Simulation summary

Q: What does MS-B86bl give for the (110) surface plane of Sc2PdCu (#123) (thickness t = 9.2 Å)?
A: The work function is 3.35 eV.

Task: estimate the r2SCAN+SOC result for the (010) surface plane of Mg2LaPd (#63) (thickness t = 10.4 Å).
Answer: density of states within about 0.2 eV of the Fermi level 0.739 states/eV per atom

Task: estimate the HSE06+D3 result for HfS2 (hafnium(IV) sulfide) (#166).
Answer: volume 23.0 Å³ per atom

Q: What does HSE06 hybrid DFT give for a neutral Ta-on-W antisite (TaW) in Ta3W2N5 (#187) (supercell size: 40 atoms, reference: pure elements) (remark: doubtful: it includes the strain energy of another functional's geometry)?
A: The formation energy is -3.03 eV.

Task: estimate the SevenNet-l3i5 (machine-learned potential) result for Co3PdNi4 (R3m).
Answer: bulk modulus 229 GPa

Task: estimate the r2SCAN meta-GGA result for BaAg4Zn4 (#87).
Answer: density of states within about 0.2 eV of the Fermi level 0.360 states/eV per atom

Task: estimate the DFT (PBEsol) result for the (010) surface plane of BaN3Cl (#11) (thickness t = 6.7 Å).
Answer: calculated band gap 4.02 eV

Task: estimate the HSE06 hybrid DFT result for AgBGeO4 (#82).
Answer: calculated smallest direct gap 4.205 eV

Q: What does r2SCAN meta-GGA give for a Cd atom occupying an In lattice site (CdIn) (next to 3 Ag and 9 In) in Ag3In4Sn (#156) (1 in every 16 substituted) (remark: doubtful: the cells may differ in a second way, such as a distortion that only some of them made, so their differences needn't come from the stated change)?
A: The substitution energy is -0.09 eV.

Q: What does DFT (PBEsol) give for the (100) surface plane of In3Ga2Sb5 (#119) (thickness t = 9.0 Å)?
A: The ionization energy is 4.51 eV.

Task: estimate the r2SCAN meta-GGA result for a neutral H interstitial (H_i) in GaAl7P7As (#8) (supercell size: 32 atoms, reference: pure elements).
Answer: formation energy 1.97 eV

Task: estimate the r2SCAN+D3(BJ)-ATM result for MgTiN2 (#166).
Answer: formation energy -1.62 eV per atom